First-principles data

At the r²SCAN-D4//ωB97X-D3(BJ) level, the product complex (PC) for the ligand exchange IrCl(CO)3(g) + AlH3(g) → IrH(CO)3(g) + AlH2Cl(g) (singlet state) (remark: not checked against measurements) shows an enthalpy change from the free reactants at 298 K of -232.9 kJ mol⁻¹.